{"compound": "pristine RuAl(110)", "system": "surface Ru atom (bonded to 6 Al and 4 Ru, and to N of the adsorbate; 0.2 Å above the adsorbate-free surface's top heavy atom) beside intact adsorbed N2O, surface concentration Γ = 1.00 nm⁻²", "method": "PBEsol ΔSCF on r²SCAN+rVV10 geometries", "remark": "its lab check passed, but had no case like this; at best metastable, as a reacted form is lower", "Ru 3d5/2 chemical shift referenced to the substrate's own Ru 3d5/2 line [eV]": 0.72}
{"compound": "In-Ga-Zn oxide (amorphous, 2:2:1 metal atomic ratio)", "system": "O atom (bonded to 3 In and 1 Zn; 3.20 Å from the defect) at interstitial H (charge -1; as H on metal; nearest metals Zn at 1.6 Å, In at 2.0 Å, In at 3.3 Å, Ga at 3.4 Å and In at 3.6 Å)", "method": "DFT-r2SCAN", "remark": "not checked against measurements; a learned potential made the glass; usually not the lowest form at this charge; includes a lasting rearrangement of the glass; without the cell's charged background, about 0.2 eV higher per unit of positive charge; with the core hole its sign may differ", "initial-state oxygen 1s core-electron binding energy minus its mean value in the film without defects [eV]": -0.01, "initial-state contribution to the O 1s binding energy shift, referenced to the same atom with no defect present [eV]": -0.08}